DFT results

TaMn$_2$Fe$_2$Cd in C2, monoclinic was studied in HSE06 (remark: doubtful: it includes the strain energy of another functional's geometry), where its formation energy referenced to the F-43m phases of TaFe$_4$Cd and TaMn$_4$Cd equals 1.138 meV per atom.